Calculated properties

| formula | case | functional | remark | result |
|---|---|---|---|---|
| chlorine-modified monoclinic HfO₂(1̄11) (formerly bare, O substituted by 2 Cl, 5.3 per nm²) | recoil ejection of HfCl2 from the surface, one trajectory at a recoil energy of 19.99 eV, collective outward-normal kick to HfCl₂ including bridging ligands, 4 Hf-O and 2 Cl-Hf surface bonds, Hf 5.73 Å below the highest atom, 1.31 nm² cell, 0 K, departing species defined as the kicked atoms and any ligands hanging on them, excluding any that split off | r2SCAN molecular dynamics | may be off, as the trajectory didn't conserve energy well | rise of the departing fragment at a time of 131.86 fs 3.51 Å; rise of the departing fragment at a time of 165.13 fs 4.01 Å; rise of the departing fragment at a time of 204.48 fs 4.54 Å; rise of the departing fragment at a time of 243.48 fs 5.02 Å; rise of the departing fragment at a time of 282.48 fs 5.51 Å; rise of the departing fragment at a time of 321.48 fs 6.01 Å |
| rearranged form of amorphous InGaZnO4 with OH, then modified (OH replaced by Br: 6.9 per nm²) | recoil ejection of InBr from the surface, kick along the outward normal to the group InBr as a whole, which has 3 In-O and 2 In-Br bonds to the surface and whose In lies 1.83 Å below the highest atom, 1.16 nm² cell at 0 K, one trajectory after a recoil of 8.896 eV, the departing fragment being the kicked atoms with any ligands that hung on them, less any that have broken away | r2SCAN molecular dynamics | a learned potential made the glass | rise of the departing fragment at a time of 20.04 fs 0.58 Å; rise of the departing fragment at a time of 38.04 fs 1.05 Å; rise of the departing fragment at a time of 59.04 fs 1.53 Å; rise of the departing fragment at a time of 83.04 fs 2.00 Å; rise of the departing fragment at a time of 116.04 fs 2.54 Å; rise of the departing fragment at a time of 152.04 fs 3.02 Å |
| F-for-OH exchanged (5.4 nm⁻²) reconstructed amorphous Al₂O₃ with OH | recoil ejection of AlF from the surface, one trajectory at a recoil energy of 21.57 eV, collective outward-normal kick to AlF including bridging ligands, 3 Al-O and 1 F-Al surface bonds, Al 2.24 Å below the highest atom, 1.11 nm² cell, 0 K, departing species defined as the kicked atoms and any ligands hanging on them, excluding any that split off | r2SCAN molecular dynamics | a learned potential made the glass | rise of the departing fragment at a time of 52.05 fs 3.54 Å; rise of the departing fragment at a time of 75.19 fs 4.03 Å |
| NH₂/NH-terminated amorphous Si₃N₄ after structural rearrangement | recoil ejection of Si(NH2) from the surface, single-trajectory MD, 15.18 eV recoil of the whole Si(NH₂) group along the outward surface normal, 3 Si-N bonds to the surface, Si 2.25 Å below the highest atom, 1.16 nm² cell, 0 K, departing fragment including ligands taken along by the kicked atoms and excluding any that broke off | r2SCAN molecular dynamics | a learned potential made the glass | rise of the departing fragment at a time of 6.63 fs 0.52 Å; rise of the departing fragment at a time of 14.79 fs 1.06 Å; rise of the departing fragment at a time of 24.56 fs 1.51 Å; rise of the departing fragment at a time of 43.01 fs 2.02 Å; rise of the departing fragment at a time of 70.24 fs 2.52 Å; rise of the departing fragment at a time of 97.23 fs 3.02 Å |